Simulation summary

- Bi2Ta3NbGe4Sb2 in I4mm: PBE+rVV10L (remark: doubtful: it includes the strain energy of another functional's geometry) ΔE_mix vs. P4mm BiNb2Ge2Sb and P4mm BiTa2Ge2Sb -2.646 meV atom⁻¹